DFT results

With LAK on r²SCAN geometries, we obtain for a Zn atom (bonded to 4 O; 3.88 Å from the defect) at interstitial H (charge +1; as a hydroxyl; nearest metals Ga at 2.2 Å, Zn at 2.3 Å, Zn at 2.4 Å, In at 3.1 Å and Ga at 3.1 Å) in amorphous InGaZnO4 of low density (4.75 g/cm³) (remark: such values missed their lab check; a learned potential made the glass; includes a lasting rearrangement of the glass) a ⁶⁷Zn quadrupole coupling constant (C_Q) of 28.2 MHz.